Calculated properties

TPSS gives orthorhombic MgCd2Hg2Te5 in Imm2 a hole mass (harmonic mean over directions) of 0.137 m_e.
r²SCAN+D3(BJ) gives monoclinic C6H4ClNO in P2_1 a hole mass (harmonic mean over directions) of 3.186 m_e.
r²SCAN+D3(BJ) gives monoclinic C4H8N12S6 in P2_1/c (remark: doubtful) a hole mass (harmonic mean over directions) of 1.804 m_e.
DFT (r2SCAN) gives tetragonal Cd4ZnSeTe4 in I-4m2 a hole mass (harmonic mean over directions) of 0.218 m_e.
DFT (r2SCAN) predicts that trigonal YTiTaO6 in P-31c (remark: doubtful) has a hole mass (harmonic mean over directions) of 1.829 m_e.
rVV10 predicts that monoclinic C6H2F4O2 in P2_1/c (P = 0.5 GPa) (remark: doubtful) has a hole mass (harmonic mean over directions) of 8.107 m_e.
WC predicts that monoclinic CdGeZn2O4 in P2/m has a hole mass (harmonic mean over directions) of 0.654 m_e.
DFT (r2SCAN) predicts that tetragonal Mg2CdZnTe4 in I-42m ((001) plane strained biaxially by +1%) has a hole mass (harmonic mean over directions) of 0.345 m_e, an energy relative to the unstrained cell of 0.848 meV/atom and a mean in-plane stress, positive in tension of 0.431 GPa.